Simulation summary

| compound | symmetry | method | formation energy per atom [eV/atom] |
|---|---|---|---|
| Hg3 S5 Sn1 Zn1 | #160 | MACE-MPA-0 (machine-learned potential) | -0.25 |